Computed values

ordered Cs0.5Rb0.5PbBr3 in #123 was studied in TASK, where its average electron effective mass equals 0.26 m_e.